DFT results

[PET-OMat-S (machine-learned potential)] ZrTaSi₂ in Pmc2₁, no. 26: formation energy from the elements = -0.68 eV atom⁻¹